Within GGA-PBEsol, In6AlAs6Sb (space group R3m, No. 160) (at a pressure of 2 GPa) is found to have a lowest ω_opt(Γ) (< 0 if imaginary) of 21.92 cm^-1.

Within r²SCAN, Pd4Ni (space group I4/mmm, No. 139) (+2% [110] uniaxial strain) is found to have a lowest ω_opt(Γ) (< 0 if imaginary) of -28.73 cm^-1.

Within r²SCAN, Ag4Al3 (space group Immm, No. 71) (+1% (001) biaxial strain) is found to have a lowest ω_opt(Γ) (< 0 if imaginary) of 51.56 cm^-1.

CsPSSe2 (space group Immm, No. 71) (ε = +1.6% along [100], all other strain components zero) was studied in HSE, where its lowest ω_opt(Γ) (< 0 if imaginary) equals 28.97 cm^-1.

Within GGA-PBEsol, Ti6AgGa (space group P-6m2, No. 187) is found to have a lowest ω_opt(Γ) (< 0 if imaginary) of 102.2 cm^-1.

Within GGA-PBEsol, Ti2GaB6 (space group R-3m, No. 166) is found to have a lowest ω_opt(Γ) (< 0 if imaginary) of 136.2 cm^-1.

Within PET-OMat-S (machine-learned potential), HfNbTa2C4 (space group P2/m, No. 10) is found to have a lowest ω_opt(Γ) (< 0 if imaginary) of 94.43 cm^-1.

Ca4Pd4MgZn (space group C2/m, No. 12) was studied in r²SCAN, where its lowest ω_opt(Γ) (< 0 if imaginary) equals 74.84 cm^-1.

CaO2 (space group Immm) (-1.5% biaxial strain in the (100) plane) was studied in r²SCAN, where its lowest ω_opt(Γ) (< 0 if imaginary) equals 232.1 cm^-1, its mean phonon thermal conductivity κ_ph at a temperature of 300 K equals 18.10 W m⁻¹ K⁻¹ and its isotopically pure lattice thermal conductivity κ_pure at 300 K, averaged over x, y and z equals 18.30 W m⁻¹ K⁻¹.

VTaNbC3 (space group P4mm) was studied in PET-OMat-S (machine-learned potential), where its lowest ω_opt(Γ) (< 0 if imaginary) equals 84.29 cm^-1.

Na2InGaH4 (space group Amm2, No. 38) (+0.8% [001] uniaxial strain) was studied in r²SCAN, where its lowest ω_opt(Γ) (< 0 if imaginary) equals -47.10 cm^-1.

Within PET-OMAD-S (machine-learned potential), Ga2PN (space group P4/mmm, No. 123) (-1.2% (001) biaxial strain) is found to have a lowest ω_opt(Γ) (< 0 if imaginary) of -233.5 cm^-1.

In2Ga2PSb3 (space group P3m1, No. 156) was studied in GGA-PBEsol, where its lowest ω_opt(Γ) (< 0 if imaginary) equals 26.10 cm^-1.

Al2B6N5P3 (space group P3m1) (-1.5% biaxial strain in the (0001) plane) was studied in r²SCAN, where its lowest ω_opt(Γ) (< 0 if imaginary) equals 96.18 cm^-1.

Sb2O3 (space group P21/c, No. 14) (-2.4% (010) biaxial strain) was studied in HSE06+D3(BJ), where its lowest ω_opt(Γ) (< 0 if imaginary) equals 19.96 cm^-1.

GeSiCSn (space group Cc, No. 9) (at a pressure of 5 GPa) was studied in GGA-PBEsol, where its lowest ω_opt(Γ) (< 0 if imaginary) equals 88.44 cm^-1.

Within GGA-PBEsol, Rb3CuI2 (space group Immm) (+1.5% biaxial strain in the (001) plane, other dimensions held) is found to have a lowest ω_opt(Γ) (< 0 if imaginary) of 34.74 cm^-1.

Within r²SCAN, zinc-blende ZnS (space group F-43m) (-1% uniaxial strain along [001]) is found to have a lowest ω_opt(Γ) (< 0 if imaginary) of 273.3 cm^-1, a mean high-frequency relative permittivity of 5.432, a zero-frequency electronic refractive index (directional average) of 2.331 and an optical anisotropy Δn (n_e − n_o) of -0.011. As measured, unstrained ZnS (sphalerite, F-43m) has a refractive index of 2.35 (at 589 nm). As measured, unstrained ZnS (wurtzite, P63mc) has a size of the birefringence of 0.004 (single crystal, at 1400 nm). As measured, unstrained ZnS (zinc blende, F-43m) has an electronic permittivity of 5.1.

Within AM05, Li2Pb2PSb (space group R3m, No. 160) is found to have a lowest ω_opt(Γ) (< 0 if imaginary) of 22.39 cm^-1.

Within GGA-PBEsol, HfNbAsP (space group P63mc, No. 186) is found to have a lowest ω_opt(Γ) (< 0 if imaginary) of 87.74 cm^-1.

Ca2ZnAuN (space group P4/mmm, No. 123) was studied in GGA-PBEsol, where its lowest ω_opt(Γ) (< 0 if imaginary) equals 42.47 cm^-1.

Mg6AlGa (space group P4/mmm) was studied in PET-OMat-S (machine-learned potential), where its lowest ω_opt(Γ) (< 0 if imaginary) equals 92.57 cm^-1.

Sr4Au4As3P (space group Imm2) (-1.5% biaxial strain in the (001) plane, other dimensions held) was studied in HSE, where its lowest ω_opt(Γ) (< 0 if imaginary) equals 25.41 cm^-1.

RbCdP (space group P63/mmc, No. 194) was studied in r²SCAN, where its lowest ω_opt(Γ) (< 0 if imaginary) equals 45.72 cm^-1, its mean phonon thermal conductivity κ_ph at a temperature of 300 K equals 2.442 W m⁻¹ K⁻¹, its in-plane (⊥ c) lattice thermal conductivity at 300 K equals 2.957 W m⁻¹ K⁻¹, its c-axis component of the lattice thermal conductivity tensor at 300 K equals 1.413 W m⁻¹ K⁻¹ and its isotopically pure lattice thermal conductivity κ_pure at 300 K, averaged over x, y and z equals 2.478 W m⁻¹ K⁻¹.

NaO3 (space group P21, No. 4) was studied in HSE (remark: doubtful: it relaxed to a cell whose proportions differ from the given one's by over 8%), where its lowest ω_opt(Γ) (< 0 if imaginary) equals -360.6 cm^-1.

PdGa2S4 (space group C2/m, No. 12) (with the lattice vectors of FeGa2S4) was studied in rVV10, where its lowest ω_opt(Γ) (< 0 if imaginary) equals 35.32 cm^-1.

Ba2CaSbBr2Cl (space group P4/mmm) was studied in GGA-PBEsol, where its lowest ω_opt(Γ) (< 0 if imaginary) equals -56.01 cm^-1.

Within MACE-MPA-0 (machine-learned potential), ZrTaGaC (space group P-3m1) is found to have a lowest ω_opt(Γ) (< 0 if imaginary) of 63.15 cm^-1.

TiCrNiAl (space group F-43m) (+1.2% uniaxial strain along [001]) was studied in GGA-PBEsol, where its lowest ω_opt(Γ) (< 0 if imaginary) equals 213.6 cm^-1.

Within HSE, Ca2LaTaO6 (space group R-3) is found to have a lowest ω_opt(Γ) (< 0 if imaginary) of 122.3 cm^-1.

SrPtAuZn (space group R3m) was studied in r²SCAN, where its lowest ω_opt(Γ) (< 0 if imaginary) equals 80.33 cm^-1.

Within GGA-PBEsol, Hg5SSeTe3 (space group R3m) (-2% uniaxial strain along [0001]) is found to have a lowest ω_opt(Γ) (< 0 if imaginary) of 13.06 cm^-1.